InGa2P2As (Cm) / r²SCAN / softest optical mode frequency at q = 0 (negative if unstable): 75.94 1/cm / isotropic average of the lattice thermal conductivity tensor at 300 K: 30.62 W m-1 K-1 / mean κ_lat of the monoisotopic crystal at T = 300 K: 31.11 W m-1 K-1
AsTe2 (C2/m), +4.5% shear, axes [001] and [010] / PBEsol / softest optical mode frequency at q = 0 (negative if unstable): 43.55 1/cm
MgGePAs (I212121), same cell size and shape as MgSnPAs / PBEsol / softest optical mode frequency at q = 0 (negative if unstable): 93.66 1/cm
MgTa3B8 (P6/mmm) / PBEsol / softest optical mode frequency at q = 0 (negative if unstable): 87.09 1/cm / basal-plane resistivity due to electron-phonon scattering at 300 K: 15.09 μΩ-cm / e-ph resistivity at 300 K (I ∥ c): 29.74 μΩ-cm / EPC constant λ: 0.549 / mean free path of electrons at 300 K: 7.346 nm
RaAlInTe4 (I222), +2.4% uniaxial strain along [100], other dimensions held / PET-MAD-S 1.6 (machine-learned potential) / softest optical mode frequency at q = 0 (negative if unstable): 22.51 1/cm
Ba2CaB2Se4O2 (P-1) / r²SCAN / softest optical mode frequency at q = 0 (negative if unstable): 38.23 1/cm / ⟨ε∞⟩: 4.386 / static refractive index n(0) averaged over directions: 2.094
TiRh3In2 (P4/mmm) / MACE-MPA-0 (machine-learned potential) / softest optical mode frequency at q = 0 (negative if unstable): 71.89 1/cm
ordered In0.5Al0.5Sb (R3m), uniaxial ε_[11-20] = +1.6%, ε⊥ = 0 / PBEsol / softest optical mode frequency at q = 0 (negative if unstable): 28.95 1/cm
beta-mercury(II) iodide, at p = 2 GPa / MACE-MPA-0+D3(BJ) (machine-learned potential) (remark: doubtful) / softest optical mode frequency at q = 0 (negative if unstable): 24.92 1/cm
RhCu2Ga (P4/mmm), +2% [110] uniaxial strain / PBEsol / softest optical mode frequency at q = 0 (negative if unstable): 146.0 1/cm
SbS2 (C2/m), -1% equibiaxial strain in (001) / r2SCAN+D3(BJ) / softest optical mode frequency at q = 0 (negative if unstable): 50.68 1/cm
Sn2S2SeTe (P3m1), -1% uniaxial strain along [1-100] / r2SCAN+D3(BJ) / softest optical mode frequency at q = 0 (negative if unstable): 22.55 1/cm
TiMoCAs (P63mc) / HSE06 / softest optical mode frequency at q = 0 (negative if unstable): 113.4 1/cm
In3Zn (Pm-3m) / PET-OMAD-S (machine-learned potential) / softest optical mode frequency at q = 0 (negative if unstable): 44.21 1/cm
KCdSbI5Br (P1) / r²SCAN / softest optical mode frequency at q = 0 (negative if unstable): 24.31 1/cm / ⟨ε∞⟩: 4.319 / static refractive index n(0) averaged over directions: 2.078
MgHg3SeTe3 (R3m), -1.6% biaxial strain in the (0001) plane / r²SCAN / softest optical mode frequency at q = 0 (negative if unstable): 15.41 1/cm